{"formula": "(100)-oriented YNiIn2 surface", "sg": "Cmcm", "case": "YNiIn2-terminated, with YNiIn2 beneath", "xc": "r²SCAN", "perpendicular relaxation of the outermost yttrium atoms away from the slab's central plane [Å]": -0.12, "perpendicular relaxation of the outermost nickel atoms away from the slab's central plane [Å]": -0.13, "perpendicular relaxation of the outermost indium atoms away from the slab's central plane [Å]": 0.14}
{"formula": "(010)-oriented dicobalt carbide surface", "sg": "Pnnm", "case": "Co-terminated, with C beneath", "xc": "r²SCAN", "perpendicular relaxation of the outermost cobalt atoms away from the slab's central plane [Å]": -0.20}
{"formula": "(10-11)-oriented MnCo2Al4 surface", "sg": "R-3m", "case": "Al-terminated, with Co, Al and Mn beneath", "xc": "r²SCAN", "perpendicular relaxation of the outermost aluminum atoms away from the slab's central plane [Å]": -0.04}
{"formula": "(0001)-oriented Sn4As3 surface", "sg": "R-3m", "case": "Sn-terminated, with As beneath", "xc": "r2SCAN+rVV10", "perpendicular relaxation of the outermost tin atoms away from the slab's central plane [Å]": 0.08}
{"formula": "(001)-oriented CsHg surface", "sg": "P-1", "case": "Hg-terminated, with Cs beneath", "xc": "r²SCAN", "perpendicular relaxation of the outermost mercury atoms away from the slab's central plane [Å]": -0.31}
{"formula": "VNiSi", "sg": "Pnma", "case": "(100) surface, ending in V over Ni", "xc": "r²SCAN", "perpendicular relaxation of the outermost vanadium atoms away from the slab's central plane [Å]": -0.17}
{"formula": "(211)-oriented BaPd2P4 surface", "sg": "I4/mmm", "case": "PdP-terminated, with P beneath", "xc": "r²SCAN", "perpendicular relaxation of the outermost palladium atoms away from the slab's central plane [Å]": -0.33, "perpendicular relaxation of the outermost phosphorus atoms away from the slab's central plane [Å]": -0.21}
{"formula": "(11-2)-oriented Ca2CoTeO6 surface", "sg": "P2_1/c", "case": "terminated by 0.5 O (out of 2 O), with half a layer of CoTe, 1.5 O (out of 2 O) and O beneath", "xc": "r2SCAN+U", "perpendicular relaxation of the outermost oxygen atoms away from the slab's central plane [Å]": 0.08}
{"formula": "(0001)-oriented CaCuAs surface", "sg": "P6_3/mmc", "case": "terminated by half a layer of Ca, with CuAs beneath", "xc": "r²SCAN", "remark": "The ionisation energy lies outside the usual range, so it may be wrong", "perpendicular relaxation of the outermost calcium atoms away from the slab's central plane [Å]": -0.37}
{"formula": "rock-salt HgTe", "sg": "Fm-3m", "case": "(110) surface, ending in half a plane of HgTe over HgTe", "xc": "r2SCAN+rVV10", "perpendicular relaxation of the outermost mercury atoms away from the slab's central plane [Å]": -0.38, "perpendicular relaxation of the outermost tellurium atoms away from the slab's central plane [Å]": -0.07}
{"formula": "Zr2N", "sg": "P42/mnm", "case": "(110) surface, ending in Zr over Zr2N2", "xc": "r²SCAN", "perpendicular relaxation of the outermost zirconium atoms away from the slab's central plane [Å]": -0.17}
{"formula": "(110)-oriented TmBe13 surface", "sg": "Fm-3c", "case": "terminated by half a layer of TmBe, with Be beneath", "xc": "r²SCAN", "perpendicular relaxation of the outermost thulium atoms away from the slab's central plane [Å]": -0.16, "perpendicular relaxation of the outermost beryllium atoms away from the slab's central plane [Å]": 0.04}